Computed values

- rhombohedral BiGaSnTe [R3m, rhombohedral], neutral Ga_Bi defect, relative to the pure elements, supercell of 28 atoms: r2SCAN+rVV10 (remark: doubtful: it includes the strain energy of another functional's geometry) defect formation energy 0.64 eV
- orthorhombic ordered Si₀.₅Ge₀.₁Sn₀.₄ [Imm2, orthorhombic], neutral V_Sn defect (site 3 of 4), relative to the pure elements, supercell of 30 atoms: PET-OMat-S (machine-learned potential) defect formation energy 2.78 eV
- Pt3TeS4Se, neutral S vacancy (site 2 of 2) in a sheet, 36-atom cell, from the pure elements: PBEsol defect formation energy 1.88 eV
- monoclinic Ga₆P₃As₂Sb [Pm, monoclinic], neutral V_Ga defect (site 1 of 6), relative to the pure elements, supercell of 24 atoms: BEEF-vdW (remark: doubtful: it includes the strain energy of another functional's geometry) defect formation energy 3.16 eV
- hexagonal Li₁₀N₃Br [P6̄m2, hexagonal], neutral V_Li defect (12-fold site), relative to the pure elements, supercell of 28 atoms: HSE06 defect formation energy 2.84 eV
- monoclinic Y₃Ir₇Ni₂ [C2/m, monoclinic], neutral V_Ir defect (7-fold site), relative to the pure elements, supercell of 36 atoms: PBEsol defect formation energy 2.05 eV
- rhombohedral Ti₃MoC₄ [R3̄m, rhombohedral], neutral V_Mo defect, relative to the pure elements, supercell of 32 atoms: r2SCAN defect formation energy 4.85 eV
- tetragonal BaAuAl₂Ge [I4mm, tetragonal], neutral V_Ge defect, relative to the pure elements, supercell of 25 atoms: r2SCAN defect formation energy 2.06 eV
- MgMnTeO6 [P312], neutral Mn interstitial, 27-atom cell, from the pure elements: PBEsol (remark: not the ground state) defect formation energy -1.00 eV
- monoclinic Pt₃Cu₂Al₁₀ [C2/m, monoclinic], neutral V_Cu defect, relative to the pure elements, supercell of 45 atoms: r2SCAN (remark: doubtful) defect formation energy 1.67 eV
- tetragonal Fe₉Pt₂Ni [P4/mmm, tetragonal], neutral V_Ni defect, relative to the pure elements, supercell of 48 atoms: PET-OMat-S (machine-learned potential) defect formation energy 1.77 eV
- trigonal Ti₄Nb₃Pt₂ [P3̄m1, trigonal], neutral V_Ti defect (next to 4 Nb, 4 Pt and 6 Ti), relative to the pure elements, supercell of 36 atoms: r2SCAN defect formation energy 3.05 eV
- cobalt yellow (K₃CoN₆O₁₂), neutral V_K defect (site 1 of 2), relative to the pure elements, supercell of 44 atoms: r2SCAN defect formation energy 5.59 eV
- monoclinic NaCr₅Se₈ [C2/m, monoclinic], neutral V_Se defect (site 4 of 4), relative to the pure elements, supercell of 28 atoms: PBEsol (remark: doubtful: it relaxed to a cell whose proportions differ from the given one's by over 8%) defect formation energy 2.45 eV
- tetragonal Zr₄Au₃In [P4/mmm, tetragonal], neutral V_Au defect (site 2 of 3), relative to the pure elements, supercell of 32 atoms: PET-MAD-S 1.6 (machine-learned potential) defect formation energy 2.59 eV
- tetragonal Ti₄Pd₄Zn [I4/mmm, tetragonal], neutral V_Ti defect, relative to the pure elements, supercell of 27 atoms: PBEsol defect formation energy 2.09 eV
- monoclinic ordered Ga₀.₈₇₅Al₀.₁₂₅P [Cm, monoclinic], neutral V_P defect (site 1 of 8), relative to the pure elements, supercell of 32 atoms: PBEsol+D3(BJ) (remark: doubtful: it includes the strain energy of another functional's geometry) defect formation energy 2.57 eV
- trigonal In₃As₂Sb [P3̄m1, trigonal], neutral As_In defect (next to 6 As), relative to the pure elements, supercell of 24 atoms: MS-PBEl (remark: doubtful: it includes the strain energy of another functional's geometry) defect formation energy 0.37 eV
- Tl3SCl [C2/m], neutral Tl interstitial, 30-atom cell, from the pure elements: rVV10 defect formation energy 0.70 eV
- orthorhombic Zr₄GaC₂ [Cmcm, orthorhombic], neutral Zr_Ga defect, relative to the pure elements, supercell of 42 atoms: r2SCAN-L (remark: doubtful: it includes the strain energy of another functional's geometry) defect formation energy 3.31 eV
- CuAl7 [P1], neutral Al vacancy (next to 10 Al and 2 Cu), 32-atom cell, Al-rich: PET-MAD-S 1.6 (machine-learned potential) defect formation energy 0.76 eV
- monoclinic Ag₅Al₇ [Pm, monoclinic], neutral V_Ag defect (site 3 of 4), 24-atom cell, Al-rich growth conditions: MACE-MPA-0 (machine-learned potential) defect formation energy 0.50 eV
- tetragonal Rh₃Al [P4/mbm, tetragonal], neutral Rh_Al defect, 32-atom cell, Al-rich growth conditions: MACE-MPA-0 (machine-learned potential) defect formation energy 3.04 eV
- cubic Ba₃CaAu [Pm3̄m, cubic], neutral V_Ca defect, relative to the pure elements, supercell of 35 atoms: PBEsol defect formation energy 0.48 eV
- tetragonal Y₂Pd₃CuGa₄ [P4̄m2, tetragonal], neutral V_Pd defect (5-fold site), relative to the pure elements, supercell of 30 atoms: AM05 (remark: doubtful: it includes the strain energy of another functional's geometry) defect formation energy 1.68 eV
- Hf2ZrW3C6 [C2/m], neutral Zr-on-Hf antisite, 24-atom cell, from the pure elements: HSE06 (remark: doubtful: it includes the strain energy of another functional's geometry) defect formation energy 0.01 eV
- MgTiPd14 [P4/mmm], neutral O interstitial, 32-atom cell, from the pure elements: SCAN+rVV10 (remark: doubtful: it includes the strain energy of another functional's geometry) defect formation energy -1.02 eV
- rhombohedral Cr₂MoVO₆ [R3, rhombohedral], neutral Vac_V defect, relative to the pure elements, supercell of 40 atoms: PBEsol defect formation energy 3.06 eV
- monoclinic In₂S₅ [Cc, monoclinic], neutral Sᵢ defect, 28-atom cell, In-rich growth conditions: AM05 (remark: doubtful: it includes the strain energy of another functional's geometry) defect formation energy 1.76 eV
- monoclinic Ge₂Si [C2, monoclinic], neutral V_Ge defect (site 2 of 4), 24-atom cell, Si-rich growth conditions: HSE06 (remark: doubtful: it includes the strain energy of another functional's geometry) defect formation energy 2.88 eV
- monoclinic Hf₃TaS₂Se₆ [P2/m, monoclinic], neutral V_Hf defect (next to 4 S and 2 Se), relative to the pure elements, supercell of 36 atoms: SevenNet-0 (machine-learned potential) (remark: doubtful: it includes the strain energy of another functional's geometry) defect formation energy 5.35 eV
- Cu4Ga3AlSe8 [P1], neutral Al-on-Cu antisite (site 4 of 4), 32-atom cell, from the pure elements: LDA (remark: doubtful: it includes the strain energy of another functional's geometry) defect formation energy 1.20 eV